Computed values

Q: What does DFT (PBEsol) give for monoclinic MgMnCo2Ag2 [#11] (-0.75% uniaxial strain parallel to [001])?
A: The distance from Mg to its farthest first-shell neighbor is 2.757 angstrom and the strain averaged over the two transverse directions is 0.246 %.

Task: estimate the DFT (PBEsol) result for MgCrO4 [Cmcm] (+2% uniaxial strain along [001]).
Answer: distance from Mg to its farthest first-shell neighbor 2.116 angstrom and strain averaged over the two transverse directions -0.342 %

Task: estimate the DFT (PBE) result for CaMgH4 [P21/m] (-0.75% biaxial strain in the (010) plane).
Answer: distance from Mg to its farthest first-shell neighbor 2.175 angstrom and out-of-plane strain ε⊥ for the (010) orientation 0.449 %

Task: estimate the DFT (PBE) result for orthorhombic MgPd3 [#65] (-1.2% uniaxial strain parallel to [001]).
Answer: distance from Mg to its farthest first-shell neighbor 2.912 angstrom and strain averaged over the two transverse directions 0.461 %

Task: estimate the DFT (PBEsol) result for monoclinic Mg6O5S [#10] (-1.5% uniaxial strain parallel to [010]).
Answer: distance from Mg to its farthest first-shell neighbor 2.354 angstrom and strain averaged over the two transverse directions 0.352 %

Task: estimate the DFT (PBEsol) result for monoclinic Mg5In2 [#12] (+3% (100) biaxial strain).
Answer: distance from Mg to its farthest first-shell neighbor 3.894 angstrom and out-of-plane strain ε⊥ for the (100) orientation -2.629 %

Task: estimate the DFT (PBEsol) result for orthorhombic Mg6Zn2Te7Se [#44] (-2.25% (001) biaxial strain).
Answer: distance from Mg to its farthest first-shell neighbor 3.070 angstrom and out-of-plane strain ε⊥ for the (001) orientation 3.080 %

Q: What does DFT (r2SCAN) give for MgSnZn2O4 [C2/m] (at 12 GPa)?
A: The distance from Mg to its farthest first-shell neighbor is 2.095 angstrom and the volumetric change is -9.250 %.

Q: What does DFT (PBEsol) give for orthorhombic Mg5ZnO6 [#65] (at 4 GPa)?
A: The distance from Mg to its farthest first-shell neighbor is 2.104 angstrom and the volumetric change is -2.282 %.

Task: estimate the DFT (r2SCAN) result for monoclinic MgCdZn4O6 [#10] (+1.6% (001) biaxial strain).
Answer: distance from Mg to its farthest first-shell neighbor 2.176 angstrom

Task: estimate the DFT (r2SCAN) result for monoclinic MgZn2Te3 [#8] (+1% uniaxial strain parallel to [100]).
Answer: distance from Mg to its farthest first-shell neighbor 2.800 angstrom and strain averaged over the two transverse directions -0.307 %

Task: estimate the DFT (r2SCAN) result for monoclinic Mg2Zn3O5 [#8] (-1% (001) biaxial strain).
Answer: distance from Mg to its farthest first-shell neighbor 1.963 angstrom and out-of-plane strain ε⊥ for the (001) orientation 1.314 %

Q: What does DFT (PBEsol) give for SrMgHfZrO6 [Pmm2] (at 4 GPa)?
A: The distance from Mg to its farthest first-shell neighbor is 2.076 angstrom and the volumetric change is -2.754 %.

Q: What does DFT (PBEsol) give for β-NaFeO2-type MgSiN2 (+2% (010) biaxial strain)?
A: The distance from Mg to its farthest first-shell neighbor is 2.150 angstrom and the out-of-plane strain ε⊥ for the (010) orientation is -1.610 %.

Q: What does DFT (PBEsol) give for orthorhombic MgW [#65] (-1% (010) biaxial strain)?
A: The distance from Mg to its farthest first-shell neighbor is 3.321 angstrom and the out-of-plane strain ε⊥ for the (010) orientation is 0.650 %.

Q: What does DFT (r2SCAN) give for alpha-Mg2SiO4 (+0.75% uniaxial strain parallel to [100])?
A: The distance from Mg to its farthest first-shell neighbor is 2.204 angstrom and the strain averaged over the two transverse directions is -0.154 %.

Q: What does DFT (PBEsol) give for orthorhombic LiMgN (-4.5% (100) biaxial strain)?
A: The distance from Mg to its farthest first-shell neighbor is 2.165 angstrom and the out-of-plane strain ε⊥ for the (100) orientation is 2.582 %.

Q: What does DFT (PBE) give for orthorhombic MgSeO4 [#63] (+1.5% (001) biaxial strain)?
A: The distance from Mg to its farthest first-shell neighbor is 2.197 angstrom and the out-of-plane strain ε⊥ for the (001) orientation is -1.005 %.

Q: What does DFT (r2SCAN) give for monoclinic MgZnO2 [#8] (at 6 GPa)?
A: The distance from Mg to its farthest first-shell neighbor is 1.945 angstrom and the volumetric change is -3.912 %.

Task: estimate the DFT (r2SCAN) result for orthorhombic MgZnSiO4 [#74].
Answer: distance from Mg to its farthest first-shell neighbor 2.071 angstrom

Task: estimate the DFT (PBEsol) result for monoclinic Mg4Zn3O7 [#8] (-1.5% uniaxial strain parallel to [001]).
Answer: distance from Mg to its farthest first-shell neighbor 2.115 angstrom and strain averaged over the two transverse directions 0.350 %